Computed values

When the (100) surface plane of Ni<sub>2</sub>Pt [C2/m] (NiPt termination above 2 Ni) is calculated with r2SCAN meta-GGA, the work function is 4.59 eV.
We ran HSE06 hybrid DFT on the (11-1) surface plane of K<sub>3</sub>BP<sub>2</sub> [C2/c] (K termination above P, from the bulk band edges) and found that its electron affinity χ is 0.93 eV.
When the (01-11) surface plane of LiYCu<sub>2</sub>P<sub>2</sub> [P-3m1] (a half layer of Li termination above Cu) is calculated with r2SCAN meta-GGA, the surface relaxation Δz of the outer Li atoms (relative to the slab center, outward positive) is -0.04 Å.
We ran r2SCAN meta-GGA on the (100) surface plane of Mo<sub>2</sub>CrB<sub>2</sub> [P4/mbm] (a half layer of Cr termination above B) and found that its surface energy is 3.23 J m-2.
We ran HSE06 hybrid DFT on the V<sub>O</sub>-F<sub>O</sub> associate in wurtzite BeO (remark: shallow levels aren't counted) and found that its maximum stable charge is 3 e.
We ran r²SCAN with HSE06 band edges on Si<sub>B</sub> in chalcopyrite CuBSe<sub>2</sub> [I-42d] and found that its charge-state transition level (−1/+1) referenced to the VBM is 1.60 eV and its charge-state transition level (−1/+1) under the CBM is 0.79 eV.
We ran r²SCAN with HSE06 band edges on B<sub>Si</sub> in Si<sub>2</sub>ON<sub>2</sub> [Cmc2<sub>1</sub>] (in the growth that favours it most) (remark: further charges may be stable) and found that its formation energy at the VBM for charge state 0 is 3.15 eV and its formation energy at the VBM for charge state -1 is 4.84 eV.
When the Ge<sub>Al</sub>-B<sub>Al</sub> associate in w-AlN is calculated with HSE06 hybrid DFT, the total spin moment for q = +1 is 0 μB and the total spin moment for q = -1 is 0 μB.
When the (111) surface plane of C54 TiSi<sub>2</sub> (Si termination above Si and Ti) is calculated with r2SCAN meta-GGA, the mean tensile surface stress (τ<sub>11</sub> + τ<sub>22</sub>)/2 is 1.3 N/m.
We ran r2SCAN meta-GGA on a substitutionally disordered alloy of Y<sub>0.875</sub>Bi<sub>0.125</sub>VO<sub>4</sub> [I4<sub>1</sub>/amd] and found that its average Y–O nearest-neighbor distance is 2.37 Å and its average Bi–O nearest-neighbor distance is 2.43 Å.
We ran r2SCAN meta-GGA on the (011) surface of Au2InSn [Pmmn] (ending in In over 2 Au) and found that its work function is 4.57 eV.
When V<sub>Sb</sub> in alpha-Mg<sub>3</sub>Sb<sub>2</sub> (in the growth that favours it most) is calculated with r²SCAN+rVV10 with HSE06 band edges (remark: further charges may be stable), the formation energy at the VBM for charge state +1 is 0.99 eV and the formation energy at the VBM for charge state 0 is 1.61 eV.
We ran r²SCAN+rVV10 with HSE06 band edges on N<sub>S</sub> in KDyS<sub>2</sub> [R-3m] and found that its luminescence band width at 300 K for capture of an electron by the defect with charge 0 is 0.50 eV.
We ran r²SCAN+rVV10 with HSE06 band edges on Sn<sub>As</sub> in As<sub>2</sub>SO<sub>6</sub> [P2<sub>1</sub>2<sub>1</sub>2] (in the growth that favours it most) and found that its formation energy at the VBM for charge state +1 is 0.38 eV, its formation energy at the VBM for charge state 0 is 1.85 eV and its formation energy at the VBM for charge state -1 is 3.71 eV.
We ran HSE06 hybrid DFT on the (010) surface of Ag2SiS3 [P21/c] (ending in Ag over S, half a plane of S, S, Si and Ag, from the bulk band edges) and found that its electron affinity χ is 3.82 eV.
When the (100) surface plane of CsSb<sub>2</sub>F<sub>7</sub> [C2/c] (a half layer of F termination above SbF) is calculated with r2SCAN meta-GGA, the mean tensile surface stress (τ<sub>11</sub> + τ<sub>22</sub>)/2 is 0.3 N/m.
We ran HSE06 hybrid DFT on F on O's site next to a vacancy of La in hexagonal La2O3 [P-3m1] (remark: the host may rearrange around F_O–v_La(0); F_O–v_La can rearrange into a lower defect) and found that its charge-state transition level (−2/0) referenced to the VBM is 1.43 eV and its charge-state transition level (−2/0) under the CBM is 3.87 eV.
When the (11-20) surface plane of Gd<sub>3</sub>CuSiS<sub>7</sub> [P6<sub>3</sub>] (Gd termination above GdS) is calculated with r2SCAN meta-GGA, the filled surface-state level above E<sub>v</sub> is 0.54 eV, the E<sub>CBM</sub> − E<sub>SS</sub> (lowest unoccupied surface state) is 0.68 eV and the mean tensile surface stress (τ<sub>11</sub> + τ<sub>22</sub>)/2 is 0.3 N/m.
When the F<sub>N</sub>-Cd<sub>Ga</sub> associate in wurtzite GaN is calculated with r2SCAN meta-GGA, the charge-state transition level (−1/+1) referenced to the VBM is 2.47 eV.
We ran r²SCAN+rVV10 on a random alloy of Bi1.25Fe0.75S3 [Pnma] (remark: The cell didn't keep the structure that is given, since its atoms moved up to 1.2 Å from their sites and it was strained by 20%, so its values are those of a distorted form) and found that its avg. interatomic distance for bonded Bi–S pairs is 2.79 Å and its avg. interatomic distance for bonded Fe–S pairs is 2.39 Å.
When the (001) surface plane of La<sub>11</sub>V<sub>4</sub>O<sub>26</sub> [P-1] (O termination above O and LaVO) is calculated with r2SCAN meta-GGA, the work function is 3.32 eV.
When N<sub>B</sub> in Sr<sub>2</sub>CaBN<sub>3</sub> [P4/mmm] is calculated with HSE06 hybrid DFT (remark: further charges may be stable), the acceptor ionization energy (−1/0) is 1.52 eV and the charge-state transition level (−1/0) under the CBM is 0.18 eV.
When the (110) surface plane of VSbO<sub>4</sub> [I4<sub>1</sub>md] (2 O termination above VSb) is calculated with r2SCAN meta-GGA, the mean surface energy γ is 1.01 J m-2, the filled surface-state level above E<sub>v</sub> is 0.17 eV and the tensile surface stress averaged over both faces and all in-plane directions is -0.7 N/m.
We ran r²SCAN+rVV10 on the (100) surface plane of BiSeBr [Pnma] (Se termination above Bi) and found that its surface energy is 0.25 J m-2.